Simulation summary

Task: estimate the PBE+D3(BJ) result for a (101)-oriented copper(II) oxide surface (P4₂/mmc) (5.0 Å film) (remark: doubtful: it includes the strain energy of another functional's geometry).
Answer: surface energy per unit area 0.8 J m⁻²

Q: What does PBEsol give for a (010)-oriented alpha-zirconium monosilicide surface (Pnma) (9.4 Å film)?
A: The surface energy per unit area is 2.0 J m⁻².

Q: What does PET-OMat-S (machine-learned potential) give for a (010)-oriented intermetallic WNb surface (Cmmm) (13.7 Å film)?
A: The surface energy per unit area is 2.6 J m⁻².

Q: What does LDA give for a (010)-oriented WTaGe₂Si₂ surface (Amm2) (4.6 Å film) (remark: doubtful: it includes the strain energy of another functional's geometry)?
A: The surface energy per unit area is 2.1 J m⁻².